With rev-vdW-DF2, we obtain for Al(C$_{2}$H$_{5}$)$_{2}$Br(ads) → Al(C$_{2}$H$_{5}$)$_{2}$(ads) + Br(ads) on Al-terminated γ-TiAl(110) (remark: a reactant or product has no intact minimum; further bonds break past the saddle) a Al-Br distance in the transition state (breaking bond) of 3.27 Å, a magnitude of the transition state's imaginary frequency (rigid slab) of 13 cm-1, a net Bader charge on the adsorbate in the transition state of -1.33 e and a zero-point correction to the forward barrier of -0.01 eV.
Calculations on the surface reaction Al(N(CH$_{3}$)$_{2}$)Br$_{2}$(ads) → Al(N(CH$_{3}$)$_{2}$)Br(ads) + Br(ads) on aluminum-terminated Al$_{3}$Ta(110) with rev-vdW-DF2 yield a Al-Br distance in the transition state (breaking bond) of 3.40 Å, a magnitude of the transition state's imaginary frequency (rigid slab) of 37 cm-1, a net Bader charge on the adsorbate in the transition state of -1.20 e and a zero-point correction to the forward barrier of -0.02 eV.
Calculations on the reaction Al(N(CH3)2)3Br* → Al(N(CH3)2)3* + Br* on Al-terminated Al3Ti(110) with rev-vdW-DF2 yield a Al-Br distance in the transition state (breaking bond) of 3.15 Å, a magnitude of the transition state's imaginary frequency (rigid slab) of 59 cm-1, a net Bader charge on the adsorbate in the transition state of -1.23 e and a zero-point correction to the forward barrier of -0.05 eV.